Q: What does HSE give for Mg<sub>2</sub>C<sub>3</sub> (magnesium sesquicarbide) [C2/m]?
A: The calculated electronic band gap is 2.37 eV.

Task: estimate the rVV10 result for NbMoS<sub>4</sub> [R3m] (2 + 2 superlattice).
Answer: volume 19.1 Å^3/atom

Task: estimate the GGA-PBEsol result for scheelite yttrium niobate (remark: doubtful: two programs disagree under PBEsol).
Answer: extinction coefficient at 193 nm 1.011

Q: What does GGA-PBEsol give for Li2Au2Ni [P4/mmm] (1 + 1 superlattice)?
A: The mass density is 11.26 g cm⁻³, the average nearest-neighbor distance ⟨d<sub>NN</sub>⟩ is 2.634 Å, the a is 2.752 Å, the unit cell dimension c is 18.18 Å, the mean interatomic distance between gold and its 12 nearest neighbouring atoms is 2.717 Å and the mean interatomic distance between lithium and its 12 nearest neighbouring atoms is 2.696 Å.